DFT results

Crystal; Case; Functional; Remark; Infrared intensity per cell for polarization perpendicular to the surface [km/mol]
α-cristobalite SiO₂(101) surface with 4.9 single silanol groups per nm²; "band of the Si-O stretch of OH bonded to Si (mixed with the motion of the slab's own bonds; bend of OH bonded to Si; the lower in wavenumber of 2 such; one mode per cell) at the reacting site before the step Zn-O-H* + Hf(NMe2)4 → Zn-O-Hf(NMe2)3* + HNMe2 (earlier: ZnMe2 binds at O-H and loses Me as CH4, then H2O replaces the grafted group's Me with OH, releasing CH4), slab model with a cell area of 1.6 nm²"; PBEsol; not checked against measurements; 64